Calculated properties

La4AgAu3Si4 [Imm2, #44] | r2SCAN | density of states within about 0.4 eV of the Fermi level 0.466 states/eV per atom | shear modulus (Hill average) 45.59 GPa | Young's modulus (Hill average) 117.2 GPa | Poisson's ratio (Hill average) 0.285 | longitudinal speed of sound in a polycrystal 4.335 km/s | transverse speed of sound in a polycrystal 2.378 km/s